First-principles data

When the neutral Bi vacancy (VBi) (7-fold site) in LiBi4Nb3O14 (C2/c, no. 15) (44-atom cell) is calculated with r2SCAN+rVV10, the net spin magnetization integrated over the cell is 1 μ_B and the largest on-site spin moment is 0.202 μ_B.
We ran HISS+SOC on the (100) surface of Pb3Sn2S4Se (I4mm) (8.3 Å film) (remark: doubtful: the cells may differ in a second way, such as a distortion that only some of them made, so their differences needn't come from the stated change) and found that its computed Eg^dir is 1.310 eV.